CoRu3 (P-6m2) by r²SCAN → calculated VBM–CBM gap 0.00 eV
ordered CuGa0.5Al0.5S2 (I-4) by r²SCAN → V/N 18.5 Å³ per atom